Simulation summary

With r2SCAN+SOC, we obtain for a neutral P interstitial in Ga3AlP3Sb (Pmm2) (32-atom cell, from the pure elements) a formation energy of 3.32 eV.